With DFT (PBEsol), we obtain for In3PSb2 (P3m1) a volume of 31.4 Å³/atom. Calculations on In$_2$Pb (Fm-3m, #225) (in the unit cell of Mg$_2$Pb) with revPBE+D3(BJ) yield a theoretical band gap of 0.00 eV.